Co$_{4}$ZrMg [F-43m] by HISS (remark: doubtful: the run may have ended in a false, metastable or unconverged electronic or spin state) → density of electronic states g(E) within roughly 0.4 eV on either side of the Fermi level 0.486 states/eV per atom, spin polarisation of the electronic states near the Fermi level -42.96 %, maximum spin magnetic moment on a single atom 1.455 μB
HgGeSb$_{2}$ [I-42d] by DFT (r2SCAN) → density of electronic states g(E) within roughly 0.4 eV on either side of the Fermi level 0.087 states/eV per atom
ScCdMgN [P2/m], superlattice with 3/3 periodicity by DFT (r2SCAN) → density of electronic states g(E) within roughly 0.4 eV on either side of the Fermi level 0.607 states/eV per atom
Pd$_{2}$Pt$_{2}$SiGe [P4mm], superlattice with 1/1 periodicity by sX-LDA → density of electronic states g(E) within roughly 0.4 eV on either side of the Fermi level 0.154 states/eV per atom